Computed values

formula	space group	case	functional	remark	result
the gas-phase dissociative electron attachment e⁻ + TeBr2 → TeBr + Br⁻	-	-	CCSD(T)//ωB97X-D3(BJ)	not checked against measurements	thermodynamic threshold (T = 0 K) -1.27 eV
a single Ir adatom at a B step (with a triangular microfacet) of Cu(111)	-	-	r2SCAN+rVV10	the adatom is metastable, as it's lower once it enters or rearranges the surface	adsorption energy difference between the foot of the step and the terrace (step minus terrace, negative if the step is favored) -1.274 eV
gaseous Ru(allyl)(cod)⁻	-	anion of: (allyl)(1,5-cyclooctadiene)ruthenium	ωB97M-V//ωB97X-D3(BJ)	-	ground state multiplicity M 1
amorphous In₃GaZn₂O₈ capped with amorphous HfO₂	-	Hf atom (bonded to 7 O at 2.03 to 2.22 Å; 2.1 Å from the defect's centre; 6.1 Å into the amorphous HfO2 from the interface) at an O vacancy (charge +2; 4.4 Å into the amorphous HfO2 from the interface) in a stack	r2SCAN ΔSCF on HSE06 geometries	atoms' shifts narrowly missed their lab check; one small model of the interface; includes a wider rearrangement of the stack; atoms move off their sites; the defect has rebonded away from its first site; the frozen core made Hf's shifts 21% too large in test molecules	core-level shift (CLS) of Hf 4f from its mean binding energy inside the pristine (defect-free) amorphous HfO₂ 0.25 eV
(Gd,Ge):ZrO₂, tetragonal P42/nmc, 6.25% Gd plus 3.12% Ge cation-site substitution with compensating vacancies on 1.56% of O sites	-	stress-free, one quasi-random Zr29Gd2GeO63 cell	PBEsol	the same calculation in r2SCAN+rVV10 missed its lab check	energy relative to the polar orthorhombic Pca2_1 phase -29.0 meV per formula unit
amorphous Si2N2O	-	reaction Si-O + NH3 → Si-NH2 + H-O of one molecule with one Si-O bond, at one 1.63 Å bond picked for a low transition state, with the attacked Si bonded to 3 O and 1 N, and the leaving O to 2 Si at an angle of 120° to the bond	rev-vdW-DF2 on r2SCAN+rVV10 geometries	not checked against measurements; a learned potential made the glass	energy of the pre-reaction complex relative to the gas-phase molecule and the bare glass -0.97 eV
reduced-density amorphous InGaZnO₄ (ρ = 5.53 g cm⁻³)	-	In atom (with a share of the trapped electrons; neighbours O at 2.08, 2.12, 2.13 and 2.22 Å; nearest metal In at 2.88 Å; 3.37 Å from the defect) at interstitial H (charge -1; as a hydroxyl; nearest metals In at 2.5 Å, Ga at 2.5 Å, Ga at 2.6 Å, Zn at 2.6 Å and In at 3.1 Å)	r2SCAN	a learned potential made the glass; metals trap two of the electrons, and in HSE06 such forms are almost never as stable as charge +1; includes a lasting rearrangement of the glass	number of s electrons gained within the atom's sphere on introducing the defect 0.05
diamond cubic elemental silicon	Fd-3m, cubic	substitutional vanadium, charge -1, 2 unpaired electrons, no free-carrier scattering, 1e20 defects/cm³	PBEsol (partly with r2SCAN force constants) + T-matrix and Boltzmann transport	the same calculation in r2SCAN missed its lab check on dopants that give free carriers; leaves out scattering by the defect's spin or reorientation; from a small supercell, whose images affect the defect strongly	defect contribution to the mean phonon scattering rate at 1 THz 0.34 ns⁻¹; defect contribution to the mean phonon scattering rate at 1.5 THz 2.1 ns⁻¹; defect contribution to the mean phonon scattering rate at 2 THz 11 ns⁻¹; defect contribution to the mean phonon scattering rate at 3 THz 210 ns⁻¹; defect contribution to the mean phonon scattering rate at 4 THz 150 ns⁻¹; defect contribution to the mean phonon scattering rate at 6 THz 100 ns⁻¹
gaseous ZrF3	-	name: zirconium trifluoride	r2SCAN-D4//ωB97X-D3(BJ)	-	vertical ionization energy 8.16 eV
rock-salt magnesium monoxide	-	Ti-for-Mg substitution (TiMg), in its lowest form at each charge	DD-r2SCAN	the supercell may bias an open shell's anisotropy; not checked against measurements	lowest eigenvalue of the elastic dipole tensor in charge state +1, with the Fermi level at the VBM (positive for lattice expansion) 1.4 eV; intermediate principal double-force moment of the defect (elastic dipole, positive = expansive), charge +1, Fermi level at the top of the valence band 3.3 eV; largest eigenvalue of the defect force-dipole tensor at charge +1, with the Fermi level at the valence band edge (positive when the defect expands the lattice) 3.3 eV
Ru(0001), with a full layer of H in fcc hollows	-	reaction SiMe3(NMe2) → C5H14NSi* + H* (by C-H scission; SiMe3(NMe2) = (dimethylamino)trimethylsilane), 1.01 nm² cell	r2SCAN+rVV10	this method missed its lab check on barriers; a structure isn't fully relaxed; the saddle may be that of another motion	activation barrier relative to the adsorbed state 1.38 eV; apparent activation energy relative to the separated reactants 0.67 eV
bare bixbyite In2O3(111)	-	ligand transfer O* + Hacac → O-H* + acac*, which hands acac to a top In atom (originally bonded to 5 O), 1.78 nm² cell	HSE06-D3(BJ)//r2SCAN+rVV10	not checked against measurements	E_a from the adsorbed state 0.25 eV; E_TS relative to the separated reactants -1.15 eV; activation energy of the reverse reaction 0.68 eV; overall barrier (largest rise from any state to a later one) 0.25 eV